At the GGA-PBEsol level, cubic IrMn3 (space group Pm-3m, No. 221) (remark: doubtful) shows a mean Fermi velocity of 3.328 10⁵ m/s.
According to TM, CaY2Pd (space group P4/mmm) (remark: doubtful) has a mean Fermi velocity of 3.248 10⁵ m/s.
At the r²SCAN level, tetragonal CaPb (space group P4/mmm, No. 123) (remark: doubtful) shows a mean Fermi velocity of 10.02 10⁵ m/s.
At the HSE level, tetragonal AgPtY2 (space group P4/mmm, No. 123) shows a mean Fermi velocity of 6.224 10⁵ m/s.